Computed values

Pca2_1 Hf0.5Zr0.5O2 (101) slab in vacuum (8 cation layers), polar axis c, Hf and Zr in alternate planes, at -1.5% biaxial strain, with 1 × (OH⁻ added on the positive face and H⁺ added on the negative face) per 36 Å² cell by r2SCAN+rVV10 (remark: the same calculation in HSE06 missed its lab check; sensitive to the arrangement of H; the k-mesh can miss a band edge) -> ionisation energy (from the bulk band edge, polarization's positive face) 6.29 eV, ionisation energy (from the bulk band edge, polarization's negative face) 6.26 eV
a free-standing (010) film of 5 cation layers cut from polar orthorhombic (Pca21) HfO2, polar axis c, bare by HSE06 on r2SCAN+rVV10 geometries (remark: this method missed its lab check; it may have no barrier to the lower form; only metastable; the k-mesh can miss a band edge) -> ionisation energy (from the bulk band edge, face with the higher vacuum level) 8.60 eV, ionisation energy (from the bulk band edge, face with the lower vacuum level) 8.52 eV
free-standing (010) slab of antipolar orthorhombic (Pbca) ZrO2 with 6 cation layers, Miller indices referred to a 10.1 × 5.3 × 5.1 Å cell, clean surface by r2SCAN+rVV10 (remark: the same calculation in HSE06 missed its lab check; the k-mesh can miss a band edge) -> ionisation energy (from the bulk band edge, mean of both faces) 8.93 eV